First-principles data

Ta2VSe2S4 (space group #160) by r2SCAN+rVV10 -> logarithmic volume derivative of the magnetic moment 0.61, bulk modulus −V(∂P/∂V) 37.5 GPa
Mg14MnAl (space group #187) by r2SCAN -> formation energy from the elements 0.0 eV atom⁻¹
Pd14AgSb (space group #123) by r2SCAN -> absorption cross section per particle volume (C_abs/V) for a small sphere immersed in water, 400 to 700 nm 17 μm²/μm³, absorption cross section per particle volume (C_abs/V) for a small sphere immersed in water, 700 to 1350 nm 3.6 μm²/μm³
CuPt2RhO6 (space group #65) by r2SCAN -> atomic volume 11 Å^3/atom
Sr2InVO6 (space group Fm-3m) by r2SCAN -> C11 295 GPa, C12 104 GPa, C44 75.4 GPa
Na2SiP2 (space group #72) by r2SCAN -> bulk modulus K 35 GPa
C6H12Cl4N2O2Sn (space group #2) by r2SCAN+rVV10 -> B/G 2.15, compressional wave velocity 3.05 km/s, transverse speed of sound 1.63 km/s, mean sound speed 1.82 km/s, Debye temperature T_D 238 K, theoretical minimum κ_L 0.67 W m⁻¹ K⁻¹
Sm2OS2 (space group P21/c) by HSE06 (remark: 4f levels left out) -> computed direct band gap 3.50 eV
V2Mo3Cr2 (space group #12) by r2SCAN -> C46 6.3 GPa
TiRu7O16 (space group #71) by r2SCAN -> logarithmic volume derivative of the magnetic moment 1.83, bulk modulus −V(∂P/∂V) 258 GPa
NbPtGa2 (space group #123) by r2SCAN -> formation energy from the elements -0.5 eV atom⁻¹
LaZrCu2 (space group #123) by r2SCAN -> Cu 3d PDOS per atom integrated over occupied states 9.6, centroid of the occupied Cu 3d PDOS (E_F = 0) -3.27 eV